First-principles data

formula  symmetry  method  result
Cd4TeSe3  Pmm2  r2SCAN+rVV10  electron mass (along a) 0.098 m_e; electron mass (along c) 0.10 m_e; electron mass (along b) 0.10 m_e
Ra2NH  P-3m1  r2SCAN+rVV10  electrons per atom (filled shells, N 2p) 4.8; band centre from the valence band top (filled shells, N 2p) -0.51 eV; electrons per atom (filled shells, H 1s) 1.7; band centre from the valence band top (filled shells, H 1s) -2.66 eV
SnCoRh2  I4/mmm  r²SCAN  interband ε2 (3 eV) 19; interband ε2 (5 eV) 7.0
C12H9EuN2O8  Cc  r2SCAN+rVV10  shear modulus 10.2 GPa; Young's modulus 26.9 GPa; Poisson ratio 0.32; density 2.33 g/cm³; hydrostatic bulk modulus 23.5 GPa; universal anisotropy index 1.8